DFT results

With r2SCAN+rVV10, we obtain for a 5-atom Mn cluster on the bare, p(2×2)-reconstructed Si(100) surface with buckled dimers (most favorable adsorption geometry found, cluster unreacted with the surface) (remark: this method missed its lab check; an atom lies within the surface; the flat form isn't level) a cluster binding energy per atom with respect to atoms in vacuum (> 0 if bound) of 3.24 eV.

Calculations on a 1T-PtSe2-monolayer-supported Pt5 cluster (most favorable adsorption geometry found, cluster unreacted with the surface) with DFT (PBEsol) (remark: the same calculation in r2SCAN+rVV10 missed its lab check; rests on an intact structure that is metastable against reacting with the surface; the program warned about an electronic state) yield a cluster binding energy per atom with respect to atoms in vacuum (> 0 if bound) of 4.55 eV.

With DFT (PBEsol), we obtain for Mn2/MoS2 monolayer, freestanding, with 1 in 16 top S atoms vacant (most favorable adsorption geometry found, cluster unreacted with the surface) (remark: the same calculation in r2SCAN+rVV10 missed its lab check; the flat form isn't level) a cluster binding energy per atom with respect to atoms in vacuum (> 0 if bound) of 2.92 eV.

With HSE06+D3(BJ)//r2SCAN+rVV10, we obtain for the Mo_2 cluster supported on bare rutile TiO2(110) (most favorable adsorption geometry found, cluster unreacted with the surface) (remark: the same calculation in r2SCAN+rVV10 missed its lab check; depends on the slab's thickness) a cluster binding energy per atom with respect to atoms in vacuum (> 0 if bound) of 3.13 eV.

Calculations on Nb_2/c-TaN(100) (clean surface, distorted cubic substrate) (most favorable adsorption geometry found, cluster unreacted with the surface) with DFT (PBEsol) (remark: the same calculation in r2SCAN+rVV10 missed its lab check; the program warned about an electronic state; a soft, vacancy-free slab, unlike the real crystal) yield a cluster binding energy per atom with respect to atoms in vacuum (> 0 if bound) of 5.98 eV.